Computed values

compound; space group; method; width of the hyperbolic region [eV]; avg. Im ε_inter for λ from 800 to 2500 nm
BaMg6Ga4; P-6m2; r²SCAN; 0.00; 47
PdPtTe3 (palladium platinum telluride); R-3m; r²SCAN+rVV10; 0.00; 53
PaPu2Zn6 intermetallic; R-3m; r²SCAN; 0.00; 43
BaAg2SnGe (barium silver tin germanide); P4/nmm; r²SCAN; 0.00; 23
MgHf8 intermetallic; I4/mmm; r²SCAN; 0.00; 49
MgScNb2N4 (magnesium scandium niobium nitride); P2/m; r²SCAN; 0.92; 6.7
AgZn8; C2/m; r²SCAN; 0.00; 43
Y2PdPt intermetallic; Pmn21; r²SCAN; 0.00; 34
Nb4Al intermetallic; Fmmm; r²SCAN; 0.00; 48
LaYTe2 (lanthanum yttrium telluride); R3m; r²SCAN+rVV10; 0.00; 31
Sc6Ag5Au intermetallic; Cmmm; r²SCAN; 0.00; 16
Cu8ZnAl4; Pmm2; r²SCAN; 0.00; 46
ScMgRu4Ga2 intermetallic; P4/mmm; r²SCAN; 0.00; 35
Cu5P (copper phosphide); Cmmm; r²SCAN; 0.00; 25
La3Pd4Cu4 intermetallic; Immm; r²SCAN; 0.00; 36
ZrCo3B2 (zirconium cobalt boride); P6/mmm; r²SCAN; 0.00; 35
Y3Ir2PtIn3; P-62m; r²SCAN; 0.00; 36
ordered Mg0.75Zn0.25Rh; R-3m; r²SCAN; 0.00; 19
Fe4Rh intermetallic; C2/m; r²SCAN; 0.00; 39
CaNi6B4 (calcium nickel boride); P-3m1; r²SCAN; 0.00; 29
Ti6BBi2; P-62m; r²SCAN; 0.00; 40
TaPdAl intermetallic; I4mm; r²SCAN; 0.00; 29
Ca2InBi2 intermetallic; P63/mmc; r²SCAN+rVV10; 0.00; 18
Sc4ZnS2 (scandium zinc sulfide); Cmcm; r²SCAN; 0.00; 27